Simulation summary

1. RuRh2Pd (R-3m): MACE-MPA-0 (machine-learned potential) lowest ω_opt(Γ) (< 0 if imaginary) 79.41 cm⁻¹
2. Ag2Cu3 (P4/nmm): PBEsol lowest ω_opt(Γ) (< 0 if imaginary) 54.38 cm⁻¹
3. Rb2TiCl4Br2 (I4/mmm): PBEsol lowest ω_opt(Γ) (< 0 if imaginary) 19.46 cm⁻¹
4. Ba3Mg4La (P4/mmm): PBEsol lowest ω_opt(Γ) (< 0 if imaginary) 43.39 cm⁻¹
5. Ag2InGaTe4 (I-42m): PET-OMat-S (machine-learned potential) lowest ω_opt(Γ) (< 0 if imaginary) 33.88 cm⁻¹
6. Sn4PSe3 (I4/mmm): PBEsol lowest ω_opt(Γ) (< 0 if imaginary) 39.26 cm⁻¹
7. Au4Ag3Sn2 (C2/m): r2SCAN lowest ω_opt(Γ) (< 0 if imaginary) 33.47 cm⁻¹
8. ScAl5N6 (P31m): MACE-MPA-0 (machine-learned potential) lowest ω_opt(Γ) (< 0 if imaginary) 204.5 cm⁻¹
9. Y6AsN2S2 (C2/m): SevenNet-0 (machine-learned potential) lowest ω_opt(Γ) (< 0 if imaginary) 76.08 cm⁻¹
10. TiNbVIr (F-43m): PBEsol lowest ω_opt(Γ) (< 0 if imaginary) 183.2 cm⁻¹
11. Fe5Pt5Pd2 (C2/m): SevenNet-0 (machine-learned potential) lowest ω_opt(Γ) (< 0 if imaginary) 30.27 cm⁻¹
12. Y5PtSe4 (I4/mmm): PET-OMat-S (machine-learned potential) lowest ω_opt(Γ) (< 0 if imaginary) 36.24 cm⁻¹
13. NbCu2 (P63/mmc): PET-MAD-S 1.6 (machine-learned potential) lowest ω_opt(Γ) (< 0 if imaginary) 94.30 cm⁻¹
14. Zn2WMoN4 (P-6m2): PBEsol lowest ω_opt(Γ) (< 0 if imaginary) 56.45 cm⁻¹
15. SrZnGa (P6_3/mmc): PET-OMat-S (machine-learned potential) (remark: doubtful: it relaxed to a cell whose proportions differ from the given one's by over 8%) lowest ω_opt(Γ) (< 0 if imaginary) 59.14 cm⁻¹
16. Sc5Co4Sn (P4/mmm): MACE-MPA-0 (machine-learned potential) lowest ω_opt(Γ) (< 0 if imaginary) 50.36 cm⁻¹
17. Hf2Mn3Ge (P6_3/mmc): r2SCAN (remark: doubtful) lowest ω_opt(Γ) (< 0 if imaginary) 82.85 cm⁻¹
18. Sn4GeTe5 (I4): PBEsol lowest ω_opt(Γ) (< 0 if imaginary) 28.52 cm⁻¹
19. RhNi4 (I4/mmm): PBEsol lowest ω_opt(Γ) (< 0 if imaginary) 121.0 cm⁻¹
20. ZrMnGe2 (P4/nmm): PET-OMat-S (machine-learned potential) lowest ω_opt(Γ) (< 0 if imaginary) 98.90 cm⁻¹
21. K2RuCl4Br2 (I4/mmm): PET-OMat-S (machine-learned potential) lowest ω_opt(Γ) (< 0 if imaginary) -33.00 cm⁻¹
22. Mg3Pd3Ga2 (Cmcm): PBEsol lowest ω_opt(Γ) (< 0 if imaginary) 29.25 cm⁻¹
23. Ir2B3 (P63/mmc): PET-OMat-S (machine-learned potential) lowest ω_opt(Γ) (< 0 if imaginary) 69.13 cm⁻¹
24. BeHg4Te5 (Cm): PET-MAD-S 1.6 (machine-learned potential) lowest ω_opt(Γ) (< 0 if imaginary) 20.04 cm⁻¹
25. Ba2IrPdIn4 (Amm2): PET-MAD-S 1.6 (machine-learned potential) lowest ω_opt(Γ) (< 0 if imaginary) 59.35 cm⁻¹
26. ScTi2Ru3 (P4/mmm): PET-MAD-S 1.6 (machine-learned potential) lowest ω_opt(Γ) (< 0 if imaginary) 90.60 cm⁻¹
27. LiBa2RuO6 (Fm-3m): SevenNet-0 (machine-learned potential) lowest ω_opt(Γ) (< 0 if imaginary) 107.6 cm⁻¹
28. In4AlAs3Sb2 (R3m): PET-OMat-S (machine-learned potential) lowest ω_opt(Γ) (< 0 if imaginary) 26.30 cm⁻¹
29. Cd4HgO5 (C2/m): PBEsol lowest ω_opt(Γ) (< 0 if imaginary) 65.61 cm⁻¹
30. Y2Co2Zn (Immm): PET-OMat-S (machine-learned potential) lowest ω_opt(Γ) (< 0 if imaginary) 118.8 cm⁻¹
31. TiV2 (P63/mmc): MEAM (force field) lowest ω_opt(Γ) (< 0 if imaginary) 112.6 cm⁻¹
32. Sr2Zn3 (Cmce): PET-MAD-S 1.6 (machine-learned potential) lowest ω_opt(Γ) (< 0 if imaginary) 24.93 cm⁻¹